Computed values

Task: estimate the derived from HSE06 and from an estimate of the branch point (r2SCAN) result for Be2P3SbSn2 [C2, No. 5].
Answer: shifted height of the branch point above the conduction-band bottom -0.967 eV

Q: What does r2SCAN+rVV10 give for CsCl-type HoRh (100) grown on β-SiB3 (010) (remark: this method failed a lab check: work of separation)?
A: The work of separation is 3.92 J/m².

Q: What does r2SCAN+rVV10 give for ML HfS2 on a graphite electrode?
A: The unrelaxed work of separation is 0.305 J/m², the spacing is 3.37 Å, the work function of the contact is 4.34 eV and the change of vacuum level on adding the sheet is 0.796 eV.

Task: estimate the r2SCAN+rVV10 result for Fm-3m NiSi2(110) on P63/mmc MoTe2(0001).
Answer: shortest distance across 3.19 Å and interface dipole 0.189 eV

Q: What does DFT-r2SCAN give for N4YZr4 [C2/m, No. 12]?
A: The magnetic moment is 0.00 μB per atom.

Task: estimate the r2SCAN+rVV10 with HSE06 band edges result for Cmce BaB2Se6(001) on Fd-3m Si(100).
Answer: valence offset (film less substrate) -0.439 eV and conduction offset (film less substrate) 1.04 eV

Task: estimate the HSE06 + spin-orbit coupling result for GaN/In0.125Al0.625Ga0.25N on GaN(10−10) (remark: this method failed a lab check: barrier for holes).
Answer: hole barrier from the first layer into the second 0.244 eV

Task: estimate the r2SCAN+rVV10 result for t-ZrO2 (100) grown on cubic GaP (100).
Answer: work of separation 1.33 J/m², shortest distance across 1.89 Å and interface dipole -1.31 eV

Task: estimate the HSE06 + spin-orbit coupling result for In0.9375Al0.0625As0.875Sb0.125/In0.125Al0.875As0.5625Sb0.4375 on GaSb(001).
Answer: electron barrier from the first layer into the second 1.00 eV, hole barrier from the first layer into the second 0.0709 eV, computed first layer's gap 0.250 eV and computed second layer's gap 1.33 eV

Task: estimate the r2SCAN+rVV10 result for P213 CoSi(100) on Cmce Ba2PdF6(100).
Answer: shortest distance across 1.95 Å and interface dipole -0.0228 eV

Q: What does HSE06 + spin-orbit coupling give for the Zn0.5625Cd0.4375Se–Zn0.4375Cd0.0625Mg0.5Se heterointerface grown on Zn0.625Cd0.375Se(001)?
A: The electron barrier from the first layer into the second is 0.541 eV, the hole barrier from the first layer into the second is 0.435 eV, the computed first layer's gap is 1.80 eV and the computed second layer's gap is 2.77 eV.

Q: What does r2SCAN+rVV10 with HSE06 band edges give for Fm-3m Ni(110) on F-43m LiAlGe(110) (remark: this method failed a lab check: a barrier's change between two metals on one substrate)?
A: The electron barrier is 0.307 eV and the hole barrier is 0.0175 eV.

Task: estimate the HSE06 + spin-orbit coupling result for the InAs0.375Sb0.625–In0.5625Al0.4375Sb heterointerface grown on InP0.125Sb0.875(001) (remark: a layer has next to no gap).
Answer: electron barrier from the first layer into the second 0.835 eV, hole barrier from the first layer into the second 0.0454 eV, computed first layer's gap -0.130 eV and computed second layer's gap 0.751 eV

Q: What does r2SCAN+rVV10 with HSE06 band edges give for orthorhombic TiSi (210) on tetragonal Ba2HfS4 (001) (remark: this method failed a lab check: a barrier's change between two metals on one substrate)?
A: The electron barrier is -0.147 eV and the hole barrier is 1.77 eV.

Q: What does r2SCAN+rVV10 with HSE06 band edges give for orthorhombic VB (010) on tetragonal BaTiO3 (100) (remark: this method failed a lab check: a barrier's change between two metals on one substrate)?
A: The electron barrier is 0.291 eV and the hole barrier is 2.99 eV.

Task: estimate the r2SCAN+rVV10 with HSE06 band edges result for the YOBr/MgAl2S4 vdW heterojunction.
Answer: electron barrier from the lower sheet into the upper 0.805 eV

Task: estimate the r2SCAN+rVV10 with HSE06 band edges result for Fm-3m SrS(100) on F-43m InP(100).
Answer: valence offset (film less substrate) -1.23 eV and conduction offset (film less substrate) 0.803 eV

Task: estimate the r2SCAN+rVV10 with HSE06 band edges result for P4/mmm MnPd(001) on I4/mmm Ba2SnO4(001) (remark: this method failed a lab check: a barrier's change between two metals on one substrate).
Answer: electron barrier 2.89 eV and hole barrier 1.53 eV

Task: estimate the HSE06 + spin-orbit coupling result for the Al0.6875Ga0.3125P–In0.125Al0.5625Ga0.3125P heterointerface grown on GaP(110).
Answer: electron barrier from the first layer into the second -0.0130 eV, hole barrier from the first layer into the second -0.160 eV, computed first layer's gap 2.19 eV and computed second layer's gap 2.02 eV

Task: estimate the r2SCAN+rVV10 result for orthorhombic SiS2 (110) grown on tetragonal SrMoO4 (001), coincidence cell 2.
Answer: work of separation 0.298 J/m², shortest distance across 3.11 Å and interface dipole -0.486 eV

Q: What does r2SCAN+rVV10 with HSE06 band edges give for the half-Heusler NbFeSb (110)/tetragonal CuGaS2 (110) heterojunction?
A: The valence offset (film less substrate) is 0.198 eV and the conduction offset (film less substrate) is -0.729 eV.

Task: estimate the r2SCAN+rVV10 result for rutile-type RuO2 (110) grown on tetragonal TiAl (001).
Answer: work of separation 6.55 J/m², shortest distance across 1.83 Å and contact potential 0.778 eV

Task: estimate the r2SCAN+rVV10 with HSE06 band edges result for Fdd2 Ba3P4(110) on Pnnm In4Se3(010).
Answer: valence offset (film less substrate) -0.293 eV and conduction offset (film less substrate) 0.154 eV

Task: estimate the r2SCAN+rVV10 with HSE06 band edges result for 3C-Ag (110) on orthorhombic PbBi2S4 (100) (remark: this method failed a lab check: a barrier's change between two metals on one substrate).
Answer: hole barrier 1.20 eV

Q: What does r2SCAN+rVV10 give for hexagonal MoP (0001) grown on triclinic Ca2V2O7 (001), coincidence cell 3 (remark: this method failed a lab check: work of separation)?
A: The work of separation is 2.15 J/m².

Q: What does r2SCAN+rVV10 give for cubic BaZrO3 (100) grown on 1:2 ordered perovskite Ba3MgNb2O9 (01-11)?
A: The work of separation is 2.77 J/m², the shortest distance across is 1.99 Å and the interface dipole is -2.46 eV.

Task: estimate the r2SCAN+rVV10 result for cubic CaO (100) grown on monoclinic In2Ge2O7 (010).
Answer: work of separation 1.37 J/m², shortest distance across 2.11 Å and interface dipole -2.00 eV

Q: What does r2SCAN+rVV10 give for Fm-3m PbSe(100) on Pmna PdP2O6(010), fit 2?
A: The shortest distance across is 2.46 Å.

Task: estimate the a dielectric-dependent hybrid + spin-orbit coupling result for the β-Al0.25Ga1.75O3–β-Al0.5In0.25Ga1.25O3 heterointerface grown on β-Al0.5In0.25Ga1.25O3(010).
Answer: electron barrier from the first layer into the second 0.00858 eV, computed first layer's gap 5.19 eV and computed second layer's gap 5.13 eV

Q: What does r2SCAN+rVV10 give for AlGa3P4 [I-42m, No. 121]?
A: The density is 3.70 g/cm³, the energy above competing phases is 3 meV/atom and the cohesive energy is 3.94 eV/atom.

Q: What does r2SCAN+rVV10 give for Tl (0001) on top of Sr-terminated SrHfO3 (010) (orthorhombic perovskite structure)?
A: The spacing is 3.00 Å.

Task: estimate the DFT-r2SCAN result for SiY2Zn5 [Cmcm, No. 63].
Answer: density 6.13 g/cm³, energy above competing phases -9 meV/atom, cohesive energy 3.05 eV/atom and states at Fermi level 0.37 per eV per atom